Simulation summary

non-crystalline Ga-Zn oxide of metal composition Ga:Zn = 2:1, Zn atom (bonded to 6 O; 3.60 Å from the defect) at interstitial H (charge -1; as H on metal; nearest metals Ga at 1.5 Å, Zn at 2.4 Å, Ga at 2.5 Å, Ga at 2.9 Å and Ga at 3.3 Å) by LAK on r2SCAN geometries (remark: such values missed their lab check; a learned potential made the glass; usually not the lowest form at this charge) → quadrupole coupling C_Q of ⁶⁷Zn -24.3 MHz
non-crystalline In-Zn oxide of metal composition In:Zn = 1:1, Zn atom (bonded to 4 O; 2.96 Å from the defect) at interstitial H (charge +1; as a hydroxyl; nearest metals Zn at 2.3 Å, Zn at 2.3 Å, Zn at 2.6 Å, Zn at 2.9 Å and In at 3.0 Å) by r²SCAN (remark: such values missed their lab check; a learned potential made the glass) → quadrupole coupling C_Q of ⁶⁷Zn 22.1 MHz, field-gradient asymmetry η 0.41
amorphous In-Zn oxide (In:Zn = 1:3), Zn atom (bonded to 4 O; 3.40 Å from the defect) at an O vacancy (charge 0; the missing O was bonded to 1 In and 3 Zn; nearest metals Zn at 1.6 Å, Zn at 1.8 Å, Zn at 1.8 Å, In at 2.6 Å and Zn at 3.1 Å) by r²SCAN (remark: such values missed their lab check; a learned potential made the glass) → quadrupole coupling C_Q of ⁶⁷Zn -12.7 MHz, field-gradient asymmetry η 0.56
non-crystalline Ga-Zn oxide of metal composition Ga:Zn = 5:1, Zn atom (bonded to 5 O; 3.16 Å from the defect) at an O vacancy (charge 0; the missing O was bonded to 3 Ga; nearest metals Ga at 1.5 Å, Ga at 1.8 Å, Ga at 2.4 Å, Zn at 3.2 Å and Ga at 3.5 Å) by HSE06 on r2SCAN geometries (remark: such values missed their lab check; a learned potential made the glass) → quadrupole coupling C_Q of ⁶⁷Zn -25.5 MHz
non-crystalline Ga-Zn oxide of metal composition Ga:Zn = 1:2, Zn atom (bonded to 5 O; 4.00 Å from the defect) at an O vacancy (charge 0; the missing O was bonded to 1 Ga and 2 Zn; nearest metals Zn at 1.3 Å, Ga at 1.6 Å, Zn at 2.2 Å, Zn at 3.4 Å and Ga at 3.4 Å) by LAK on r2SCAN geometries (remark: such values missed their lab check; a learned potential made the glass) → quadrupole coupling C_Q of ⁶⁷Zn -20.3 MHz
a-InGaZnO (In:Ga:Zn = 1:4:1), Zn atom (bonded to 4 O; 2.87 Å from the defect) at interstitial H (charge +1; as a hydroxyl; nearest metals Ga at 2.4 Å, Ga at 2.4 Å, Ga at 2.8 Å, Zn at 2.9 Å and Ga at 3.0 Å) by r²SCAN (remark: such values missed their lab check; a learned potential made the glass) → quadrupole coupling C_Q of ⁶⁷Zn 25.3 MHz, field-gradient asymmetry η 0.87
amorphous In-Ga-Zn oxide (In:Ga:Zn = 2:1:2), Zn atom (bonded to 4 O; 2.53 Å from the defect) at interstitial H (charge +1; as a hydroxyl; nearest metals Zn at 2.5 Å, In at 2.6 Å, In at 2.7 Å, Zn at 2.9 Å and In at 3.1 Å) by r²SCAN (remark: such values missed their lab check; a learned potential made the glass) → quadrupole coupling C_Q of ⁶⁷Zn -16.1 MHz, field-gradient asymmetry η 0.56
non-crystalline Ga-Zn oxide of metal composition Ga:Zn = 1:1, Zn atom (bonded to 4 O; 2.44 Å from the defect) at interstitial H (charge +1; as a hydroxyl; nearest metals Zn at 2.3 Å, Zn at 2.4 Å, Zn at 2.4 Å, Zn at 2.6 Å and Ga at 3.6 Å) by LAK on r2SCAN geometries (remark: such values missed their lab check; a learned potential made the glass) → quadrupole coupling C_Q of ⁶⁷Zn 31.8 MHz